crystal & symmetry & case & method & result \\
\hline
Ru3Si & Fm-3m & - & DFT-HSE06 & magnetic moment 0.97 μ_B/atom \\
BAlAs2 & Pmm2 & +1.5% biaxial strain in the (001) plane & DD-RSH-CAM & calculated band gap 0.87 eV \\